Computed values

Within r²SCAN shifted to the HSE06 gap, monoclinic Br<sub>2</sub>CN<sub>2</sub>SrYb (Cm) is found to have a refractive index at 589 nm at 22° to the c axis of 1.85, a refractive index along the b axis at 589 nm of 1.86 and a refractive index at 589 nm for light polarized at 15° to a of 2.09.
monoclinic C<sub>3</sub>Ge<sub>3</sub>Mo<sub>2</sub>Nb<sub>4</sub> (C2/c) was studied in r2SCAN, where its mean net atomic charge of Nb from Bader analysis equals 1.42 e, its mean net atomic charge of Mo from Bader analysis equals 0.91 e, its mean net atomic charge of Ge from Bader analysis equals -0.77 e and its mean net atomic charge of C from Bader analysis equals -1.72 e.